We ran r2SCAN with half a core hole on an O atom (neighbours Ga at 1.86 Å (which has 5 O), Ga at 1.90 Å (5 O), Zn at 2.02 Å (5 O)) in amorphous 2:2:1 indium-gallium-zinc oxide (defect-free, quenched sample 5, 1 eV broadening, energy scale calibrated to ZnO's measured peak) (remark: such values missed their lab check; a learned potential made the glass) and found that its X-ray absorption onset E_onset at the O K edge (0.25 Mb criterion) is 532.26 eV, its centroid energy of the O K-edge absorption spectrum between 528 and 548 eV is 539.42 eV, its 1st peak energy in O K-XANES (of 4 peaks) is 535.4 eV, its O K-edge NEXAFS peak energy (2nd peak out of 4) is 537.8 eV, its O K-edge photoabsorption peak location (no. 3 of 4) is 541.9 eV and its energy of the 4th of 4 peaks in the oxygen K-edge X-ray absorption spectrum is 545.6 eV.

We ran r2SCAN with half a core hole on an O atom (neighbours Ga at 1.88 Å (which has 5 O), Zn at 1.91 Å (4 O), Ga at 2.01 Å (5 O)) in gallium zinc oxide (amorphous, 5 Ga per 1 Zn) (defect-free, quenched sample 3, 1 eV broadening, energy scale calibrated to ZnO's measured peak) (remark: such values missed their lab check; a learned potential made the glass) and found that its X-ray absorption onset E_onset at the O K edge (0.25 Mb criterion) is 532.05 eV, its centroid energy of the O K-edge absorption spectrum between 528 and 548 eV is 539.14 eV, its 1st peak energy in O K-XANES (of 2 peaks) is 534.0 eV and its O K-edge NEXAFS peak energy (2nd peak out of 2) is 539.8 eV.

We ran r2SCAN with a full core hole on an O atom (neighbours Ga at 1.84 Å (which has 4 O), Zn at 1.87 Å (3 O), Zn at 1.94 Å (4 O); 2.41 Å from the defect) at an O vacancy (charge +2; the missing O was bonded to 1 Ga and 3 Zn; nearest metals Zn at 2.1 Å, Zn at 2.2 Å, Zn at 2.3 Å, Ga at 2.4 Å and Zn at 3.5 Å) in gallium zinc oxide (amorphous, 1 Ga per 5 Zn) (1 eV broadening, energy scale calibrated to ZnO's measured peak) (remark: such values missed their lab check; a learned potential made the glass; includes a lasting rearrangement of the glass) and found that its X-ray absorption onset E_onset at the O K edge (0.25 Mb criterion) is 532.05 eV, its centroid energy of the O K-edge absorption spectrum between 528 and 548 eV is 538.62 eV, its 1st peak energy in O K-XANES (of 3 peaks) is 533.4 eV, its O K-edge NEXAFS peak energy (2nd peak out of 3) is 535.4 eV and its O K-edge photoabsorption peak location (no. 3 of 3) is 545.9 eV.

When the mean spectrum of 8 random O atoms in amorphous 2:3:1 indium-gallium-zinc oxide (defect-free, quenched sample 1, 1 eV broadening, energy scale calibrated to ZnO's measured peak) is calculated with r2SCAN with half a core hole (remark: such values missed their lab check; a learned potential made the glass), the X-ray absorption onset E_onset at the O K edge (0.25 Mb criterion) is 532.15 eV, the centroid energy of the O K-edge absorption spectrum between 528 and 548 eV is 538.97 eV, the 1st peak energy in O K-XANES (of 2 peaks) is 535.6 eV and the O K-edge NEXAFS peak energy (2nd peak out of 2) is 538.1 eV.

When the mean spectrum of 8 random O atoms in amorphous 2:1:3 indium-gallium-zinc oxide (defect-free, quenched sample 1, 1 eV broadening, energy scale calibrated to ZnO's measured peak) is calculated with LAK with a full core hole on r2SCAN geometries (remark: such values missed their lab check; a learned potential made the glass), the X-ray absorption onset E_onset at the O K edge (0.25 Mb criterion) is 531.98 eV, the centroid energy of the O K-edge absorption spectrum between 528 and 548 eV is 538.45 eV, the 1st peak energy in O K-XANES (of 2 peaks) is 534.2 eV and the O K-edge NEXAFS peak energy (2nd peak out of 2) is 538.8 eV.

We ran r2SCAN with half a core hole on an O atom (neighbours Ga at 1.83 Å (which has 4 O), Ga at 1.84 Å (4 O), Zn at 1.97 Å (4 O)) in gallium zinc oxide (amorphous, 1 Ga per 2 Zn) (defect-free, quenched sample 2, 1 eV broadening, energy scale calibrated to ZnO's measured peak) (remark: such values missed their lab check; a learned potential made the glass) and found that its X-ray absorption onset E_onset at the O K edge (0.25 Mb criterion) is 532.77 eV, its centroid energy of the O K-edge absorption spectrum between 528 and 548 eV is 539.38 eV, its 1st peak energy in O K-XANES (of 3 peaks) is 535.4 eV, its O K-edge NEXAFS peak energy (2nd peak out of 3) is 537.3 eV and its O K-edge photoabsorption peak location (no. 3 of 3) is 544.8 eV.

We ran LAK with a full core hole on r2SCAN geometries on an O atom (neighbours Zn at 1.99 Å (which has 4 O), In at 2.10 Å (5 O), In at 2.15 Å (5 O)) in indium zinc oxide (amorphous, 2 In per 1 Zn) (defect-free, quenched sample 1, 1 eV broadening, energy scale calibrated to ZnO's measured peak) (remark: such values missed their lab check; a learned potential made the glass) and found that its X-ray absorption onset E_onset at the O K edge (0.25 Mb criterion) is 530.82 eV, its centroid energy of the O K-edge absorption spectrum between 528 and 548 eV is 538.19 eV, its 1st peak energy in O K-XANES (of 4 peaks) is 532.6 eV, its O K-edge NEXAFS peak energy (2nd peak out of 4) is 535.9 eV, its O K-edge photoabsorption peak location (no. 3 of 4) is 539.5 eV and its energy of the 4th of 4 peaks in the oxygen K-edge X-ray absorption spectrum is 546.4 eV.

We ran r2SCAN with half a core hole on an O atom (neighbours Ga at 1.84 Å (which has 4 O), Ga at 2.17 Å (5 O), In at 2.19 Å (7 O), In at 2.34 Å (5 O)) in indium gallium oxide (amorphous, 1 In per 2 Ga) (defect-free, quenched sample 4, rearranged to a lower form, 1 eV broadening, energy scale calibrated to ZnO's measured peak) (remark: such values missed their lab check; a learned potential made the glass) and found that its X-ray absorption onset E_onset at the O K edge (0.25 Mb criterion) is 532.16 eV, its centroid energy of the O K-edge absorption spectrum between 528 and 548 eV is 538.75 eV, its 1st peak energy in O K-XANES (of 2 peaks) is 534.0 eV and its O K-edge NEXAFS peak energy (2nd peak out of 2) is 540.6 eV.

We ran r2SCAN with a full core hole on an O atom (neighbours Zn at 2.00 Å (which has 4 O), Zn at 2.02 Å (4 O), In at 2.20 Å (6 O), In at 2.50 Å (5 O)) in amorphous In-Ga-Zn oxide (In:Ga:Zn = 5:1:6) (defect-free, quenched sample 6, 1 eV broadening, energy scale calibrated to ZnO's measured peak) (remark: such values missed their lab check; a learned potential made the glass) and found that its X-ray absorption onset E_onset at the O K edge (0.25 Mb criterion) is 531.57 eV, its centroid energy of the O K-edge absorption spectrum between 528 and 548 eV is 537.99 eV, its 1st peak energy in O K-XANES (of 3 peaks) is 534.5 eV, its O K-edge NEXAFS peak energy (2nd peak out of 3) is 536.8 eV and its O K-edge photoabsorption peak location (no. 3 of 3) is 545.4 eV.

When an O atom (neighbours Ga at 1.91 Å (which has 4 O), Zn at 1.98 Å (4 O), In at 2.12 Å (6 O), In at 2.24 Å (5 O)) in amorphous 1:4:1 indium-gallium-zinc oxide (defect-free, quenched sample 7, 1 eV broadening, energy scale calibrated to ZnO's measured peak) is calculated with r2SCAN with half a core hole (remark: such values missed their lab check; a learned potential made the glass), the X-ray absorption onset E_onset at the O K edge (0.25 Mb criterion) is 532.58 eV, the centroid energy of the O K-edge absorption spectrum between 528 and 548 eV is 538.92 eV, the 1st peak energy in O K-XANES (of 3 peaks) is 534.1 eV, the O K-edge NEXAFS peak energy (2nd peak out of 3) is 535.4 eV and the O K-edge photoabsorption peak location (no. 3 of 3) is 538.1 eV.

We ran r2SCAN with a full core hole on an O atom (neighbours Zn at 1.90 Å (which has 4 O), Zn at 1.97 Å (4 O), Zn at 2.01 Å (4 O), In at 2.07 Å (5 O); 2.3 Å from the defect) at an O vacancy (charge +2; the missing O was bonded to 2 In and 2 Zn; nearest metals In at 2.2 Å, Zn at 2.3 Å, Zn at 2.5 Å, In at 2.7 Å and Zn at 2.9 Å) in amorphous In-Zn oxide (In:Zn = 1:1) (1 eV broadening, energy scale calibrated to ZnO's measured peak) (remark: such values missed their lab check; a learned potential made the glass; includes a lasting rearrangement of the glass) and found that its X-ray absorption onset E_onset at the O K edge (0.25 Mb criterion) is 531.98 eV, its centroid energy of the O K-edge absorption spectrum between 528 and 548 eV is 538.80 eV, its 1st peak energy in O K-XANES (of 3 peaks) is 536.5 eV, its O K-edge NEXAFS peak energy (2nd peak out of 3) is 540.4 eV and its O K-edge photoabsorption peak location (no. 3 of 3) is 546.4 eV.

When an O atom (of a hydroxyl; neighbours Zn at 1.97 Å (which has 4 O), Zn at 2.09 Å (4 O), Zn at 2.22 Å (5 O); H at 0.993 Å; 0.99 Å from the defect) at interstitial H (charge +1; as a hydroxyl; nearest metals Zn at 2.3 Å, Zn at 2.4 Å, Zn at 2.5 Å, Zn at 2.5 Å and Zn at 2.8 Å) in indium zinc oxide (amorphous, 1 In per 5 Zn) (1 eV broadening, energy scale calibrated to ZnO's measured peak) is calculated with LAK with a full core hole on r2SCAN geometries (remark: such values missed their lab check; a learned potential made the glass), the X-ray absorption onset E_onset at the O K edge (0.25 Mb criterion) is 533.33 eV, the centroid energy of the O K-edge absorption spectrum between 528 and 548 eV is 539.42 eV and the photon energy hν of the single maximum in the O K-edge photoabsorption cross-section is 539.0 eV.